Task: estimate the GGA-PBEsol result for ordered Na0.5Li1.5Te (P-4m2, no. 115) (remark: doubtful).
Answer: lattice thermal conductivity (κ_xx + κ_yy + κ_zz)/3 at 300 K 2.265 W/mK, phonon thermal conductivity κ_ph in the plane normal to c at 300 K 2.419 W/mK, c-axis lattice thermal conductivity at 300 K 1.956 W/mK and average lattice thermal conductivity of the isotopically pure crystal at 300 K 2.300 W/mK

Q: What does PET-OMat-S (machine-learned potential) give for Li2O (Fm-3m)?
A: The lattice thermal conductivity (κ_xx + κ_yy + κ_zz)/3 at 300 K is 19.91 W/mK and the average lattice thermal conductivity of the isotopically pure crystal at 300 K is 20.62 W/mK.